Crystal & Symmetry & Case & Method & Remark & Result \\
\hline
ordered Sn$_{0.4}$Si$_{0.6}$C & P3m1, No. 156 & boron-on-carbon substitution (site 5 of 5), 1 out of 15 & GGA-PBEsol & doubtful: it includes the strain energy of another functional's geometry & substitution energy 1.23 eV \\
ordered In$_{0.75}$Ga$_{0.25}$As & Amm2, No. 38 & neutral vacant arsenic site (next to 1 Ga and 3 In), 32-atom supercell & GGA-PBEsol & doubtful & total spin moment per cell 0.251 Bohr magnetons; largest local magnetic moment (spin contribution) 0.018 Bohr magnetons \\
zinc-blende GaN & F-43m & (110) surface, 9.5 Å film & PET-OMat-S (machine-learned potential) & - & surface energy σ 1.74 J/m2 \\
Y3ScCu4 & Im-3m & neutral Y-on-Cu antisite, 32-atom cell & GGA-PBE & - & electronic DOS in a window of about ±0.4 eV centered on the Fermi energy 0.855 states/eV per atom \\